Computed values

TiGe in #216 | DFT (PBE) | density ρ: 4.008 g cm⁻³ | mean distance to the closest neighbouring atom: 2.531 Å | lattice constant a: 5.845 Å | avg. NN distance at the Ti site (4 neighbors): 2.531 Å [measured: TiGe (orthorhombic, Pmm2): density 5.86 g/cm³]
CsW₂Se₆ in #227 | AM05 | calculated bandgap energy: 0.0 eV